With DFT-PBEsol, we obtain for Al5AsInSb5 (P3m1) (at 3 GPa) an atomic volume of 27.6 A^3/atom.
With BEEF-vdW, we obtain for F6RbTc (Fm-3m) (+2% biaxial strain in the (110) plane) an atomic volume of 27.2 A^3/atom.
With r2SCAN+rVV10, we obtain for antiperovskite Mn3SnN (Pm-3m) an atomic volume of 13.6 A^3/atom.
Calculations on RhRu2 (I4/mmm) with DFT-HSE06 yield an atomic volume of 13.3 A^3/atom.